First-principles data

Task: estimate the DFT-r2SCAN result for Ag2Au3Sn (Cmmm).
Answer: cell volume per atom 18.4 Å3/atom

Task: estimate the DFT-r2SCAN result for Sc3MoC4 (Immm).
Answer: Drude plasma frequency 3.20 eV, root-mean-square Fermi velocity 3.87 ×10⁵ m/s, figure of merit ρ_0λ 20.3 ×10⁻¹⁶ Ω m², lowest plasma frequency ω_p 1.89 eV, largest principal value of ω_p 4.42 eV and product of resistivity and electron mean free path along the most favourable axis 11.3 ×10⁻¹⁶ Ω m²

Q: What does DFT-r2SCAN give for ordered IrSn0.5Ge0.5 (Pmmn)?
A: The formation energy from the elements is -0.31 eV/atom.

Task: estimate the DFT-r2SCAN result for NdRuSi3 (I4mm).
Answer: K_0 125 GPa

Task: estimate the r2SCAN+rVV10 result for Be2Br6HgRb2 (P-1).
Answer: number of 4p electrons per rubidium atom in filled states 6.0, mean energy of the filled rubidium 4p states measured from the valence band edge -9.82 eV, number of 5d electrons per mercury atom in filled states 10, mean energy of the filled mercury 5d states measured from the valence band edge -4.20 eV, number of 4p electrons per bromine atom in filled states 5.4 and mean energy of the filled bromine 4p states measured from the valence band edge -1.97 eV

Task: estimate the r2SCAN+rVV10 result for AgBa2Pt3Sb4 (P-4m2).
Answer: ε_1 at 633 nm -0.52 and ε″(633 nm) 8.9

Task: estimate the r2SCAN+rVV10 result for Br4Cs2Pd (P4/mmm).
Answer: average Bader charge of Cs 0.84 e, average Bader charge of Pd 0.44 e and average Bader charge of Br -0.53 e

Task: estimate the DFT-r2SCAN result for ordered Hg0.5Zn0.5S2C2N2 (I-4).
Answer: elastic stiffness C16 -0.8 GPa

Task: estimate the DFT-r2SCAN result for HoRhSn (P-62m).
Answer: resistivity × MFP, worst axis 28.9 ×10⁻¹⁶ Ω m²

Q: What does DFT-r2SCAN give for 6H-perovskite Ba3LuO9Ru2?
A: The electron DOS effective mass is 15 m_0, the CB effective density of states at 300 K is 1.5e+21 cm⁻³, the separation between the lowest conduction band and the next one of the same spin is 0.00 eV, the effective mass (holes) is 4.9 m_0, the DOS effective mass m*_DOS (holes) is 6.2 m_0 and the N_v at 300 K is 3.8e+20 cm⁻³.

Q: What does DFT-r2SCAN give for SnSbO4 (Cmmm)?
A: The elastic stiffness C44 is 57.6 GPa, the elastic stiffness C55 is 92.6 GPa and the elastic stiffness C66 is 34.9 GPa.

Task: estimate the DFT-r2SCAN result for AlS2Sn (R-3m).
Answer: nearest-neighbour bond length d(Al–S) 2.39 Å and nearest-neighbour bond length d(Sn–S) 2.74 Å